We ran PBE0-D3(BJ)//ωB97X-D3(BJ) on the gas-phase dissociative electron attachment e⁻ + CF3CH2OCF2CHF2 → CF3CH2OCF2⁻ + CHF2 (parent molecule: 1,1,2,2-tetrafluoroethyl 2,2,2-trifluoroethyl ether) (remark: not checked against measurements) and found that its thermochemical reaction threshold ΔE(0 K) is 2.26 eV.
We ran r2SCAN+rVV10//rev-vdW-DF2 on the dissociation step *CH2CH → *CH2 + *CH on the (110) facet of NiAl terminated by both Al and Ni (remark: the same calculation in rev-vdW-DF2 missed its lab check) and found that its intrinsic activation energy of the surface step, from the adsorbed reactant is 1.18 eV.
We ran r2SCAN on the V_Ti–H complex in Ti2CN (No. 141) (H coordinated by 1 C) and found that its energy quantum of the softest of the three localised hydrogen vibrations with the host held fixed is 56 meV, its H LVM energy (middle of 3 modes, fixed host) is 69 meV and its vibrational quantum hν of H in a rigid host (stiffest of three modes) is 354 meV.
We ran r2SCAN on an In atom (bonded to 5 O at 2.14 to 2.24 Å) in a-InGaZnO (In:Ga:Zn = 3:1:2) (pristine structure from quench run 1) (remark: such values missed their lab check, which had only other elements; a learned potential made the glass) and found that its ¹¹⁵In quadrupolar coupling constant C_Q is 221 MHz and its η_Q is 0.18.
When the reaction Al(CH3CH(CH2)CH3)2* → Al(CH3CH(CH2)CH3)* + CH3CH(CH2)CH3* on Al-terminated θ-CuAl2(001) is calculated with rev-vdW-DF2 (remark: this method missed its lab check), the intrinsic activation energy of the surface step, from the adsorbed reactant is 0.18 eV.
We ran ωB97M-V//r2SCAN+rVV10 on the ligand transfer O* + NbCl5 → O-NbCl4* + Cl*, which hands Cl to a top Hf atom (originally bonded to 6 O) on uncovered monoclinic HfO2 (-111) (A = 1.31 nm² per surface cell) (remark: not checked against measurements; a higher saddle may lie on the way) and found that its intrinsic activation energy (relative to the adsorbed reactant) is 0.40 eV, its energy of the TS referenced to the separated reactants is -3.27 eV and its activation barrier in the reverse direction is 0.70 eV.
We ran HSE06 on Ga migration by the interstitial mechanism in HfZrO4 (Pc) (an ordered alloy, path: the lowest for long-range travel along one line, charge +1) (remark: not checked against measurements) and found that its activation energy for migration is 1.69 eV.
When a free-standing 1.14 nm thick (100) film of Rh (Fm-3m) (6 atomic layers, with 6.9 O atoms/nm² adsorbed in an ordered layer on the top face) is calculated with r2SCAN, the DOS(E_F) normalised by the number of atoms in the conductor is 1.42 states/(eV atom).
When Ru at an interstitial site in BN (No. 216) is calculated with G0W0@r2SCAN + r2SCAN relaxation energies (remark: a lower state may be missing; not converged with the cell's size; less sure for a partly filled d or f shell; a charge may not be stable; the host's gap may be too narrow; not checked against measurements), the (0/+) level relative to the valence band maximum is 4.06 eV.
When Te on O's site in β-Ga2O3 (C2/m) (on the O site with 3 Ga neighbours at a mean 1.91 Å, net spin 1 μB at charge +5 and 0 μB at charge +4) is calculated with HISS (remark: it has rearranged away from the named sites; one charge is never the lowest (negative U); the same atoms are lower as another defect; an unsure charge correction; such barriers missed their lab check, and real ones can be far lower), the classical electron trapping barrier from configuration-coordinate potential energy curves, defect charge +5 before capture is 1.64 eV and the Marcus barrier height for electron trapping at the defect with charge +5 is 0.91 eV.
We ran ωB97M-V//ωB97X-D3(BJ) on the dipolar dissociation (DD) channel e⁻ + SbO(OH)2 → [OH]⁻ + [SbO(OH)]⁺ + e⁻ (gas phase) (remark: not checked against measurements) and found that its thermochemical reaction threshold ΔE(0 K) is 9.92 eV.
When Zr-doped InGaZnO4 (R3m, 6.25% of Ga sites, 7.7×10²⁰ cm⁻³) (host crystal with unmixed Ga and Zn layers at its undoped r2SCAN lattice constants, regularly spaced neutral dopants, without spin-orbit effects) is calculated with LAK on r2SCAN geometries (remark: not checked against measurements), the doped-to-undoped band velocity ratio at the Fermi surface, corrected for supercell band folding is 0.98, the spectral weight of the unfolded band at the Fermi surface is 98 %, the projection of the band onto Zr atoms at the Fermi surface is 0.5 % and the projected weight of the undoped band on the atom to be replaced, at the Fermi surface is 1.0 %.
When ZrO2:Ge (Pca2₁, Ge on 6.25% of cation sites) ((111) growth plane, 0% biaxial strain, disorder represented by a single quasi-random Zr30Ge2O64 supercell) is calculated with r2SCAN (remark: not checked against measurements), the mean static relative permittivity at constant strain is 27.8, the κ along the surface normal of the film (static, fixed strain) is 28.9, the ⟨ε_∞⟩ is 4.97, the ε_aa(0) at fixed strain, a being the long axis is 20.8, the constant-strain static dielectric constant, b-axis component is 30.8 and the static k value along the polar c axis at fixed strain is 31.8.
When the aqueous cleavage of the Si-N bond of Si(NH2)2F-NHSiH3 (a cluster model of silicon nitride) by F⁻ (1 further explicit water, etchant at 1 mol/L, associative path) is calculated with DLPNO-CCSD(T)/CBS//B3LYP-D4 plus ωB97M-V/SMD solvation (remark: this method missed its lab check; the change with temperature is unreliable; with so few waters the separated reactants lie too high, so the etchant seems too reactive; ωB97M-V's Si-N barriers are far below those from measured etch rates), the common logarithm of the transition-state theory (TST) rate per bond per second in 1 molar etchant at 80 °C is 0.0.
We ran r2SCAN+rVV10 on polar orthorhombic (Pca21) Hf0.5Zr0.5O2 with Ce on 6.25% of the cation sites ((001) film at 0% biaxial strain, one quasi-random Hf15Zr15Ce2O64 cell, uniform polarization reversal with the polar and spacer layers swapping roles) and found that its mean anion displacement relative to the cations is 0.558 Å and its average effective charge carried by an anion during switching is -1.95 e.
When the reaction O-H* + HfCl4 → O-HfCl3* + HCl at a full inhibitor layer of 3-hexyne (bound by hexyne + H* → C6H11*; 2.7 per nm²) on amorphous TiO2 with 4.1 OH per nm² (1.46 nm² cell, gas at 10 Pa) is calculated with transition-state theory on rev-vdW-DF2//r2SCAN+rVV10 (remark: not checked against measurements; a higher saddle may lie on the way; an unconfirmed saddle; one patch of a glass that a learned potential made; the rate leaves out the wait in a deeper state, so may be far too fast; the separated products may be too high; with estimated vibrations), the log10 of the net rate per site in s⁻¹ at 150 °C, ignoring competing reactions is 1.4, the log10 of the net rate per site in s⁻¹ at 250 °C, ignoring competing reactions is 3.8 and the log10 of the net rate per site in s⁻¹ at 350 °C, ignoring competing reactions is 4.0.
When the gas-phase reaction Zr(CH3O)(MeCp)2(CH3) → Zr(cyclo[C(CH2)CHCHCHCH])(MeCp)(CH3) + CH3OH is calculated with transition-state theory on PBE0-D3(BJ) with Lindemann falloff (remark: the same calculation in ωB97M-V missed its lab check on main-group rates; the saddle lies below the separated products), the log10(k_uni/s⁻¹) at 300 °C, 100 Pa N2 buffer gas is -4.2.
When a Ru atom occupying a Ti lattice site in TiSi2 (No. 70) is calculated with RPBE on r2SCAN geometries (remark: not checked against measurements), the heat of solution of ruthenium (references: bulk Ru and bulk Ti) is 0.38 eV.
When a Ba atom occupying a Ga lattice site in wurtzite GaN (No. 186) (at the chemical-potential limit giving the lowest formation energy, Δμ(Ba) = -1.44 eV, Δμ(Ga) = -0.27 eV (elemental references)) is calculated with r2SCAN with HSE06 band edges (remark: not converged with the cell's size; not checked against measurements), the defect formation energy at the valence band maximum (q = +1) is 5.17 eV, the defect formation energy at the valence band maximum (q = 0) is 5.84 eV, the defect formation energy at the valence band maximum (q = -1) is 7.04 eV and the formation energy with the Fermi level at midgap is 5.43 eV.
When the reaction Mo(CH3C(CH2)(CH3)N)((CH3)3CN)* → Mo((CH3)3CN)* + CH3C(CH2)(CH3)N* on Mo(111) is calculated with RPBE//rev-vdW-DF2, the intrinsic activation energy of the surface step, from the adsorbed reactant is 1.29 eV.
We ran HSE06 on an O-on-N antisite paired with a N vacancy in sinoite (Si2N2O) (charge +1, spin 1/2, about C1 symmetry, nucleus: O with 2 Si at 1.70 to 1.71 Å, part of the defect, 4.61 Å from the atom with the most spin) (remark: this charge is never the stable one) and found that its PAW-sphere p spin population of the atom is 0.016 electrons.
We ran r2SCAN+rVV10 on the reaction C=C + HF → C(F)-CH of one molecule with one C=C bond in hydrogenated amorphous carbon (a-C:H) with 36% H (modelled as C96H54) (at one 1.35 Å bond picked as typical, with the attacked C bonded to 3 C, and the double bond's other C to 1 H and 2 C at angles of 120° and 124° to the bond) (remark: not checked against measurements; the glass is a bond-switching model) and found that its insertion energy of the intact molecule from the gas phase to a site beside the bond in the empty glass is -0.42 eV.
When the reaction Hf(OtBu)4 → Hf(OtBu)3* + OtBu* (Hf(OtBu)4 = tetrakis(tert-butoxo)hafnium) on native oxide of tungsten, modeled as amorphous WO3 with 4.1 OH per nm² (slab cell with a surface area of 1.46 nm²) is calculated with r2SCAN+rVV10 (remark: one patch of a glass that a learned potential made), the d_TS(Hf–O) of the bond formed in the reaction is 2.02 Å, the d_TS(O–W) of the bond formed in the reaction is 1.93 Å, the d_TS(Hf–O) of the bond cleaved in the reaction is 2.72 Å and the lower bound on the imaginary frequency of the transition state is 29 1/cm.
When a C atom (bonded to 2 H, C and Al; one of 3 alike) of intact adsorbed AlEt3 on α-quartz SiO2(0001) with 9.7 geminal silanols per nm² (coverage 0.70 per nm²) is calculated with PBEsol ΔSCF on r2SCAN+rVV10 geometries (remark: its lab check passed, but had no case like this), the C 1s binding energy (referenced to the vacuum level of the adsorbate-free surface, calibrated to one measured line) is 288.47 eV.
When a 6-atom Mo cluster on Co(0001) (lowest heaped or upright form) is calculated with RPBE, the minimum Mo–Mo distance within the cluster is 2.41 Å, the shortest adsorbate–Co(surface) distance is 2.38 Å, the Q_Bader of the cluster is 1.00 e, the Σm_Hirshfeld over the cluster atoms (spin only) is 0.4 μ_B and the cluster/support interaction energy with the isolated cluster kept at its adsorbed geometry (positive for attraction) is 11.32 eV.
We ran ωB97M-V//ωB97X-D3(BJ) on gaseous Ni(cyclo[C(CH2CH2)CHCHCHCH])(EtCp) and found that its 2S+1 (ground state) is 2.
When a La atom occupying a C lattice site in 4H-SiC (No. 186) (2b site, CN = 4 (Si), d_avg = 1.88 Å) is calculated with HSE06 (remark: not checked against measurements), the ZPL energy for hole capture by the -1 charge state is 2.22 eV, the relaxation energy for hole capture in charge state -1 is 0.26 eV, the average phonon energy ⟨ħω⟩ for hole trapping at a defect of charge -1 is 81 meV, the lower bound to the Huang-Rhys S factor for hole capture at a centre in charge state -1 is 3.2, the classical NMP hole-capture barrier (initial charge state -1) is 3.77 eV and the free-to-bound emission peak (radiative hole capture, initial q = -1) is 1.96 eV.
We ran transition-state theory on ωB97M-V//r2SCAN+rVV10 on the reaction Cl* + H* → HCl(g) (recombinative desorption) at the two atoms of one dimer (Ge-Cl and Ge-H) on otherwise Cl-covered Si(001)-2×1 (2.36 nm² cell) (remark: r2SCAN+rVV10 missed its lab check on barriers; the products lie above the transition state) and found that its log₁₀ of the first-order rate constant for barrier crossing at 400 °C, in s⁻¹ is -0.9, its log₁₀ of the first-order rate constant for barrier crossing at 600 °C, in s⁻¹ is 2.3, its log₁₀ of the first-order rate constant for barrier crossing at 800 °C, in s⁻¹ is 4.3 and its log₁₀ of the first-order rate constant for barrier crossing at 1000 °C, in s⁻¹ is 5.7.
We ran r2SCAN with HSE06 band edges + a polaron self-interaction correction on La on Ga's site in ZnInGaO4 (R3m) (remark: less sure for a partly filled d or f shell; the host's gap may be too narrow) and found that its (0/+) level relative to the valence band maximum is 0.44 eV and its (0/+) level's depth below the conduction band minimum is 2.59 eV.
We ran PBEsol on HSE06 geometries on a Cu atom occupying a Zn lattice site paired with a Zn vacancy in zincite (ZnO) (charge -1, spin 1, about Cs symmetry, nucleus: O with 1 Cu at 1.93 Å and 3 Zn at 1.96 to 2.00 Å, 1.93 Å from the atom with the most spin) and found that its Fermi contact hyperfine coupling a_iso of ¹⁷O is -5.64 MHz, its ¹⁷O dipolar hyperfine coupling T (A∥ = a_iso + 2T) is 4.50 MHz, its C_Q(¹⁷O) is 1.06 MHz and its net spin within the atom's Voronoi cell is 0.108 electrons.
We ran RPBE on Al_Nb–V_Nb defect complex in Al3Nb (No. 139) (Al3Ti-type structure) (remark: the same calculation in r2SCAN missed its lab check on diffusion in compounds) and found that its defect formation energy (effective), E_f^eff, for the on-stoichiometry crystal at 300 °C is 4.09 eV.
When a surface Zr atom (bonded to 6 O, and to S of the adsorbate; 1.2 Å below the adsorbate-free surface's top heavy atom) beside reacted HexSH (split into C6H13S (on Zr) and H (on O)) on OH-terminated m-ZrO2(-111) (4.5 bridging OH nm⁻²) (adsorbate coverage of 0.75 per nm²) is calculated with r2SCAN ΔSCF on r2SCAN+rVV10 geometries (remark: its lab check passed, but had no case like this; its calibration, in a metal, may not carry over; other products may be lower; less sure for a transition metal in a compound), the Zr 3d5/2 binding energy (referenced to the vacuum level of the adsorbate-free surface, calibrated to one measured line) is 186.04 eV.